First-principles data

NaHg2GaS4 (space group I-42m), on the lattice of AgHg2GaS4 | r2SCAN meta-GGA | mean distance to the closest neighbouring atom: 2.381 angstrom | average of the 4 shortest interatomic distances from the Na site: 2.632 angstrom